First-principles data

r²SCAN gives orthorhombic Au5Pd5Ca2 (#47) a reflectance at 450 nm of 55 %, a reflectance at 550 nm of 59 %, a reflectance at 633 nm of 60 % and a reflectance at 650 nm of 60 %.
r²SCAN gives tetragonal PtPdRhNb (#119) a reflectance at 450 nm of 60 %, a reflectance at 550 nm of 55 %, a reflectance at 633 nm of 54 % and a reflectance at 650 nm of 53 %.
r²SCAN gives hexagonal Pt6SrB2 (#191) a reflectance at 450 nm of 53 %, a reflectance at 550 nm of 50 %, a reflectance at 633 nm of 50 % and a reflectance at 650 nm of 49 %.
r²SCAN predicts that monoclinic TaHfSc2C4 (#10) has a reflectance at 450 nm of 40 %, a reflectance at 550 nm of 42 %, a reflectance at 633 nm of 46 % and a reflectance at 650 nm of 47 %.
r2SCAN+rVV10 predicts that orthorhombic In3Se2 (#43) has a reflectance at 450 nm of 51 %, a reflectance at 550 nm of 52 %, a reflectance at 633 nm of 56 % and a reflectance at 650 nm of 55 %.
r²SCAN gives tetragonal Ir2HfMg (#123) a reflectance at 450 nm of 48 %, a reflectance at 550 nm of 55 %, a reflectance at 633 nm of 56 % and a reflectance at 650 nm of 57 %.
r²SCAN predicts that Rh7Sb (Fm-3m) has a reflectance at 450 nm of 66 %, a reflectance at 550 nm of 74 %, a reflectance at 633 nm of 76 % and a reflectance at 650 nm of 75 %.
r²SCAN gives tetragonal ZnNi4Sr2Sb3 (#115) a reflectance at 450 nm of 34 %, a reflectance at 550 nm of 47 %, a reflectance at 633 nm of 57 % and a reflectance at 650 nm of 57 %.
r2SCAN+rVV10 gives Sr2Pd3Bi2 (C2/m) a reflectance at 450 nm of 43 %, a reflectance at 550 nm of 47 %, a reflectance at 633 nm of 49 % and a reflectance at 650 nm of 50 %.
r²SCAN predicts that monoclinic Ga4Zn2Mg3 (#12) has a reflectance at 450 nm of 75 %, a reflectance at 550 nm of 74 %, a reflectance at 633 nm of 71 % and a reflectance at 650 nm of 70 %.
r²SCAN gives orthorhombic Zn6Cu6La (#71) a reflectance at 450 nm of 61 %, a reflectance at 550 nm of 67 %, a reflectance at 633 nm of 71 % and a reflectance at 650 nm of 71 %.
r²SCAN predicts that orthorhombic TaMgB4 (#71) has a reflectance at 450 nm of 45 %, a reflectance at 550 nm of 48 %, a reflectance at 633 nm of 52 % and a reflectance at 650 nm of 53 %.
r²SCAN predicts that Sc4SiC2S (P-6m2) has a reflectance at 450 nm of 37 %, a reflectance at 550 nm of 46 %, a reflectance at 633 nm of 46 % and a reflectance at 650 nm of 46 %.
r²SCAN gives hexagonal InRhNb (#194) a reflectance at 450 nm of 62 %, a reflectance at 550 nm of 61 %, a reflectance at 633 nm of 61 % and a reflectance at 650 nm of 60 %.
r²SCAN predicts that cubic GaRhBa (#198) has a reflectance at 450 nm of 49 %, a reflectance at 550 nm of 54 %, a reflectance at 633 nm of 53 % and a reflectance at 650 nm of 52 %.
r²SCAN predicts that trigonal Ru3HfSc2 (#164) has a reflectance at 450 nm of 41 %, a reflectance at 550 nm of 46 %, a reflectance at 633 nm of 42 % and a reflectance at 650 nm of 40 %.